Simulation summary

GGA-PBEsol predicts that V3Mo5 intermetallic in No. 123 (-1% (001) biaxial strain) has an electronic DOS in a window of about ±0.2 eV centered on the Fermi energy of 0.557 states/eV per atom, a strain-induced change in total energy of 4.397 meV/atom and an average in-plane stress (σxx + σyy)/2 (tensile > 0) of -5.140 GPa.